Simulation summary

In$_2$AlClF$_4$ [P4/mmm] by r²SCAN+rVV10 -> calculated bandgap energy 2.34 eV
Nb$_3$N$_5$ (niobium nitride) [Pnma] by DFT (r2SCAN) -> calculated bandgap energy 0.00 eV
ScPaF8 [P-42c] by r²SCAN+rVV10 -> calculated bandgap energy 4.48 eV
ditungsten trinitride (W$_2$N$_3$) [R-3m] by r²SCAN+rVV10 -> calculated bandgap energy 0.00 eV